| crystal | case | theory | mean NN distance [Å] | shortest bond length from Zn to its first coordination sphere [Å] | longest center-to-vertex distance in the Zn coordination polyhedron [Å] |
|---|---|---|---|---|---|
| zinc-blende ZnTe | +3% shear strain between [001] and [110] | DFT (r2SCAN) | 2.634 | 2.634 | 2.660 |